Simulation summary

C monomer on Ta(100)
functional: r2SCAN+rVV10
distance to the nearest Ta atom (at its lowest site): 2.20 Å
height above the clean surface's outermost atom (at its lowest site): 0.61 Å
Bader charge (at its lowest site): -1.85 e
magnitude of its Hirshfeld spin moment (at its lowest site): 0.00 μB